r2SCAN gives an ordered alloy formed by replacing 1 out of every 16 Mo atoms with Cr in Mo (molybdenum) (Im-3m) (Mo15Cr cell in Pm-3m, no net charge, uniaxial-stress tension in [100], other stress components zero) (remark: run without spin, though a magnetic state lies lower at the highest stress) a strain energy (at 1% tensile strain) of 2.0 meV/atom, a strain energy (at 2.5% tensile strain) of 12.0 meV/atom, a strain energy (at 5% tensile strain) of 45.2 meV/atom, a strain energy (at 7.5% tensile strain) of 94.9 meV/atom, a strain energy (at 10% tensile strain) of 156.6 meV/atom and a strain energy (at 11.2% tensile strain) of 190.3 meV/atom.